With DFT-PBEsol, we obtain for AlB2-type MgB2 (P = 20 GPa) a lattice constant a of 2.974 Å, a lattice constant c of 3.322 Å, a density of 2.996 g/cm³, a mean distance to the nearest neighbour of 1.941 Å, a shortest distance from Mg to its first shell of neighbours of 2.389 Å and a longest distance from Mg to its first shell of neighbours of 2.389 Å. In the lab, MgB2 (AlB2 type, P6/mmm) at ambient pressure shows a = 3.083, c = 3.521 Å. In the lab, MgB2 (hexagonal, P6/mmm) at ambient pressure shows a density of 2.63 g/cm³ (theoretical density).